Simulation summary

Al4GaN3As2 (P1, No. 1) / LDA / calculated band gap: 1.1 eV
melilite Sr2CoGe2O7, neutral O-site vacancy (next to 2 Ge), 48-atom cell / r2SCAN+rVV10 / net spin magnetization integrated over the cell: 12 μ_B / maximum atom-resolved spin moment: 2.542 μ_B
Ta2NbVO10 (Amm2), neutral O vacancy (site 4 of 6), 28-atom cell / r²SCAN / net spin magnetization integrated over the cell: 2 μ_B / maximum atom-resolved spin moment: 0.751 μ_B
(110)-oriented NbNiCuAl surface (F-43m, No. 216), 4.2 Å film / SevenNet-0 (machine-learned potential) / E_surf: 1.6 J m-2
Ti5Te4 (I4/m), Na substituting for Ti (12-fold site), 1 in 15 / r²SCAN / density of states N(E) averaged over approximately EF ± 0.4 eV: 0.814 states/eV per atom
In4Al4As5Sb3 (Cm, No. 8), Si substituting for Al (site 1 of 4), 12.5% Si / OFR2 / calculated HOMO-LUMO energy gap ΔEHL: 0.000 eV
TeSe2 (R-3m, No. 166), 2D sheet, 2 layers / optPBE-vdW (remark: doubtful: the reference from which the result counts may be unsound) / electron affinity (EA): 5.5 eV
TiGeO4 (I41md, No. 109), neutral Ge-site vacancy, 48-atom cell / WC (remark: doubtful: the moment doesn't fit the electron count, so bands are partly filled on this k-mesh) / net spin magnetization integrated over the cell: 2.75 μ_B / maximum atom-resolved spin moment: 0.701 μ_B
Ni2Ge (P63/mmc, No. 194) / MS0 / density of states N(E) averaged over approximately EF ± 0.4 eV: 0.555 states/eV per atom
CoAu5Sn2 (Pm, No. 6) / HSE / magnetic moment: 0.2 μB/atom
HfWS2Te2 (Cm, No. 8) / MS-PBEl / density of states N(E) averaged over approximately EF ± 0.4 eV: 0.397 states/eV per atom
(010)-oriented Ni3Te2Se4 surface (C2/m, No. 12), 5.5 Å film / HSE / density of states N(E) averaged over approximately EF ± 0.2 eV: 0.439 states/eV per atom
(100)-oriented LaIrSbO surface (P4/nmm, No. 129), 12.6 Å film / HSE (remark: doubtful) / work function Φ: 3.5 eV
Ba3Sr2CaO6 (P-62m, No. 189) / LAK (remark: doubtful: it includes the strain energy of another functional's geometry) / enthalpy of mixing ΔH_mix from the P-6m2 end members BaSrO2 and BaCaO2: 3.456 meV atom⁻¹
Sc4Ru3Si, film with its surfaces parallel to the (110) planes, about 9 Å thick (on the ordered crystal's own axes), with Os for the outermost Ru / HSE / calculated band gap: 0.0 eV
Ba2CoZnN (P4/mmm), Mg substituting for Zn, 1 in 6 / r²SCAN / density of states N(E) averaged over approximately EF ± 0.4 eV: 0.595 states/eV per atom
ScSeCl, neutral Sc-site vacancy in a sheet, 36-atom cell / r2SCAN+D3(BJ)-ATM (remark: doubtful) / ionization potential: 6.9 eV
Sc2InAl2N5 (Imm2), (010) surface, 4.4 Å film / r²SCAN / E_surf: 1.1 J m-2
Ru4Al5Ge (Cmmm, No. 65) / r²SCAN / mean atomic volume: 14 Å3/atom
Al8N2P4SbAs (Amm2) / r²SCAN / average distance from Sb to its 4 nearest neighbors: 2.583 Å
Cr2AgS4 (C2/m, No. 12) / r²SCAN / mean atomic volume: 18 Å3/atom
TiSn4S8Se2 (C2/m, No. 12), 2D sheet, 2 layers / TM / ionization potential: 6.1 eV
(10-10)-oriented Mg4Pd2Ag3 surface (P-3m1, No. 164), 11.7 Å film / AM05 (remark: doubtful: it includes the strain energy of another functional's geometry) / E_surf: 1.4 J m-2
Cs4CdHgTe4 (I222) / GGA-PBEsol / mean atomic volume: 44 Å3/atom